First-principles data

PBEsol run on RuCo2NiSi8 in No. 123, ε_biax = +1% in the (001) plane (remark: doubtful) finished: density of states within about 0.4 eV of the Fermi energy = 0.366 states/eV per atom
r²SCAN run on ordered PtSe1.2Te0.8 in No. 156, at 1.5 gigapascals finished: density of states within about 0.4 eV of the Fermi energy = 0.301 states/eV per atom
HSE12 run on Y5Sc3O4 in No. 5 finished: density of states within about 0.4 eV of the Fermi energy = 0.328 states/eV per atom, mixing energy relative to Sc2O and Y2O in the I41/amd structure = 48.51 meV per atom
PBEsol run on MoAs in No. 187 finished: density of states within about 0.4 eV of the Fermi energy = 0.473 states/eV per atom, shear modulus (VRH average) = 116.0 GPa, polycrystalline Young's modulus (Hill) = 292.2 GPa, second-order elastic constant C11 = 293.6 GPa, second-order elastic constant C12 = 115.0 GPa, second-order elastic constant C13 = 158.4 GPa
r²SCAN run on AuAg4Sb in No. 10 finished: density of states within about 0.4 eV of the Fermi energy = 0.269 states/eV per atom, highest zone-center phonon frequency of the computed cell = 149.4 cm^-1
vdW-DF3-opt2 run on 1T-HfTe2 in No. 164 finished: density of states within about 0.4 eV of the Fermi energy = 0.292 states/eV per atom
vdW-DF3-opt2 run on SrZn2GaGe in No. 42 finished: density of states within about 0.4 eV of the Fermi energy = 0.240 states/eV per atom
optB88-vdW+SOC run on Hf2TaVS4Se4 in C2/m finished: density of states within about 0.4 eV of the Fermi energy = 0.404 states/eV per atom, largest on-site spin moment = 1.620 μB, largest absolute orbital contribution to an atom's magnetic moment = 0.032 μB
r2SCAN+D3(BJ) run on V2Sn3S7Se3 in P3m1 finished: density of states within about 0.4 eV of the Fermi energy = 0.305 states/eV per atom, spin polarization around the Fermi energy = 75.79 %, largest on-site spin moment = 1.342 μB
r²SCAN run on Au3Co2NiO6 in No. 12 (remark: not the ground state) finished: density of states within about 0.4 eV of the Fermi energy = 0.356 states/eV per atom, spin polarization around the Fermi energy = 34.23 %, highest zone-center phonon frequency of the computed cell = 650.1 cm^-1, largest on-site spin moment = 1.425 μB
HSE06 run on Y10PN in P2/m, +2% biaxial strain in the (001) plane finished: density of states within about 0.4 eV of the Fermi energy = 1.023 states/eV per atom, strain energy per atom = 8.802 meV per atom, average of the two in-plane principal stresses (tension taken as positive) = 2.247 GPa
LDA run on Au in No. 225 finished: density of states within about 0.4 eV of the Fermi energy = 0.280 states/eV per atom